[r2SCAN] Ga5Pd3La2 (Ibam): Re(ε) at 633 nm = -3.1, imaginary part of the relative permittivity at 633 nm = 14
[r2SCAN] Rh2Fe (I4_1/amd): shortest Fe–Rh bond length = 2.64 angstrom